Computed values

Q: What does DD-r2SCAN give for the (Be_Ga + V_Ga) complex in GaN (total spin moment of 2 μB in the 0 charge state and 3 μB in the -1 charge state) (remark: the same atoms are lower as another defect; may be a broken-symmetry spin state; the spin is unsure; such values missed their lab check)?
A: The spectral width of the emission at T = 0 K (h⁺ capture, initial q = -1) is 0.40 eV.

Task: estimate the HISS result for the (Ti_Al + H_i) complex in AlN (net magnetization 0 μB (q = +2), 1 μB (q = +1), metastable geometry for q = +2) (remark: one charge is never the lowest (negative U); the pair isn't bound at some charges; such values missed their lab check).
Answer: free-to-bound emission linewidth at 0 K (electron capture in charge state +2) 0.66 eV and spectral width of the emission at T = 0 K (h⁺ capture, initial q = +1) 0.63 eV

Task: estimate the HISS result for the (Si_N + H_i) complex in β-Si3N4 (N site with Si coordination number 3 and average bond distance 1.74 Å, supercell moment 1 μB for charge +1, 0 μB for charge 0) (remark: one charge is never the lowest (negative U); such values missed their lab check).
Answer: free-to-bound emission linewidth at 0 K (electron capture in charge state +1) 0.61 eV

Q: What does HISS give for the P_O defect in beta-Ga2O3 (O site with Ga coordination number 3 and average bond distance 1.91 Å, supercell moment 1 μB for charge 0, 0 μB for charge -1) (remark: one charge is never the lowest (negative U); such values missed their lab check)?
A: The free-to-bound emission linewidth at 0 K (electron capture in charge state 0) is 0.51 eV.